Al4BeNiO8 (space group P6_3mc) was studied in DFT-HSE06, where its bulk modulus in HSE06 equals 221 GPa, its shear modulus in HSE06 equals 132 GPa and its Young's modulus in HSE06 equals 331 GPa.
Within DFT-HSE06, Ge2MnO6 (space group Pbcn) is found to have a bulk modulus in HSE06 of 258 GPa, a shear modulus in HSE06 of 154 GPa and a Young's modulus in HSE06 of 384 GPa.